Simulation summary

According to r2SCAN+rVV10, Ti(0001)/Sr-terminated SrHfO$_{3}$(101) (remark: this method failed a lab check: a work of adhesion's change between two substrates) has a work of separation of 1.63 J m-2, a W$_{ad}$ (capped at 2γ_metal) of 1.63 J m-2 and a contact angle θ of 109 °.
At the r2SCAN+rVV10 with HSE06 band edges level, HfO$_{2}$(011) (Pbca) on top of ZnO(11$\bar{2}$0), coincidence cell 2 shows a valence band step from ZnO to HfO$_{2}$ of -0.901 eV and a conduction band step from ZnO to HfO$_{2}$ of 2.59 eV. In experiments on the interface of ZnO with HfO2, the conduction band offset is 2.29 eV (HfO2's edge is the higher).
At the r2SCAN+rVV10 with HSE06 band edges level, Cu$_{2}$MgSiS$_{4}$(010) on top of Ca$_{2}$Si(001) shows a valence band step from Ca$_{2}$Si to Cu$_{2}$MgSiS$_{4}$ of -1.63 eV and a conduction band step from Ca$_{2}$Si to Cu$_{2}$MgSiS$_{4}$ of 0.804 eV.
At the r2SCAN+rVV10 level, the Mo(110)/Pt$_{2}$Si$_{3}$(0001) interface, coincidence cell 2 shows a work of separation of 3.98 J m-2, a shortest interfacial contact distance of 2.40 Å and a work function difference (Mo minus Pt$_{2}$Si$_{3}$) of 0.263 eV.